First-principles data

ZrTaMo2S8 (zirconium tantalum molybdenum sulfide) (#25), Bi replacing Mo (Bi(Mo)) (site 1 of 2), 1/4 substitution
functional: PET-OMAD-S (machine-learned potential)
remark: doubtful: it includes the strain energy of another functional's geometry
energy of substitution: 4.10 eV

Fe2CoSn (F-43m), In substituting for Sn, 1 in 8
functional: r2SCAN+rVV10
energy of substitution: 0.31 eV

stannite-type Cu2HgSnSe4, Pd replacing Cu (Pd(Cu)), 1/8 substitution
functional: HSE06
remark: doubtful: it includes the strain energy of another functional's geometry
energy of substitution: 1.06 eV

Ta2Nb4CN5 (#25), Hf replacing Ta (Hf(Ta)) (next to 6 N), 1/8 substitution
functional: r2SCAN+SOC
remark: doubtful: it includes the strain energy of another functional's geometry
energy of substitution: -0.23 eV

Sc3Cu2Ga3 intermetallic (#63), Sn replacing Ga (Sn(Ga)) (10-fold site), 1/18 substitution
functional: HSE06
remark: doubtful: it includes the strain energy of another functional's geometry
energy of substitution: 0.15 eV

Zr8In2C3N3 (P-3m1), Hf substituting for Zr (next to 6 C), 1 in 24
functional: HSE06
energy of substitution: -0.06 eV

La9AlSn2 intermetallic (#123), In replacing Sn (In(Sn)), 1/4 substitution
functional: r2SCAN+D3(BJ)-ATM
energy of substitution: 0.68 eV

Mg2LaZnP3 (magnesium lanthanum zinc phosphide) (#194), Sb replacing P (Sb(P)) (3-fold site), 1/18 substitution
functional: HSE06
energy of substitution: 0.91 eV

In7AsSb6 (#119), Hg replacing In (Hg(In)) (site 2 of 4), 1/14 substitution
functional: PBEsol
energy of substitution: 0.62 eV

NbW3Se6Te2 (Pm), Mo substituting for W (site 1 of 3), 1 in 6
functional: HSE06
remark: doubtful: it includes the strain energy of another functional's geometry
energy of substitution: -0.43 eV

CrMnAl intermetallic (#107), Fe replacing Cr (Fe(Cr)), 1/9 substitution
functional: r²SCAN
energy of substitution: 0.31 eV

Ti3AlC (titanium aluminum carbide) (#221), Zn replacing Ti (Zn(Ti)), 1/24 substitution
functional: PET-OMat-S (machine-learned potential)
energy of substitution: 1.96 eV

AuCoS2 (gold cobalt sulfide) (#194), Rh replacing Co (Rh(Co)), 1/8 substitution
functional: HSE06
energy of substitution: -0.35 eV

ordered Sn0.25Ge0.75 (#187), P replacing Ge (P(Ge)) (site 4 of 6), 1/36 substitution
functional: PBEsol
remark: doubtful
energy of substitution: 0.13 eV

ordered Sn0.375Si0.625 (#121), In replacing Sn (In(Sn)) (site 2 of 2), 1/15 substitution
functional: r²SCAN
remark: doubtful
energy of substitution: 0.33 eV

Sc5P4O (I4), V substituting for Sc (13-fold site), 1 in 15
functional: PBEsol
energy of substitution: 2.45 eV